DFT results

Compound; Space group; Method; Reflectance at a wavelength of 450 nm [%]; Reflectance at a wavelength of 550 nm [%]; Reflectance at a wavelength of 633 nm [%]; Reflectance at a wavelength of 650 nm [%]
Zn9Cu2Ca3; Immm; r2SCAN; 61; 72; 74; 75
In5Mg2Sc; I4/mmm; r2SCAN; 72; 76; 78; 78
Pt5SiBi; P4/mmm; r2SCAN; 63; 63; 61; 61
BaMg9Rh2; I41/amd; r2SCAN; 64; 63; 66; 66
Ni2BaP4; Immm; r2SCAN; 38; 40; 42; 42
Ag2Ca2Si; Immm; r2SCAN; 55; 60; 62; 61
Rh3YP2; C2/m; r2SCAN; 48; 51; 53; 53
CuPdSc; Cmcm; r2SCAN; 44; 43; 55; 57